Calculated properties

1. 4H-CSi, O$_{\mathrm{i}}$-S$_{\mathrm{C}}$, 4H polytype, charge +1, spin 1/2, on the quasi-cubic site of C, about C1 symmetry, nucleus: Si with 4 C at 1.81 to 1.89 Å, 1.81 Å from the atom with the most spin: r²SCAN on HSE06 geometries (remark: this charge is never the stable one; the isotropic part lacks core polarization) ²⁹Si Fermi contact term 30.8 MHz, anisotropic HF interaction constant b for ²⁹Si (defined by A∥ = a + 2b) -1.13 MHz